When Y$_3$Se$_2$S$_2$ [C2/m, No. 12] is calculated with BEEF-vdW, the density of states within about 0.2 eV of the Fermi level is 0.266 states/eV per atom.
We ran r2SCAN on TiRhCu [I4mm] and found that its density of states within about 0.2 eV of the Fermi level is 0.395 states/eV per atom and its mean Fermi velocity is 3.165 10⁵ m/s.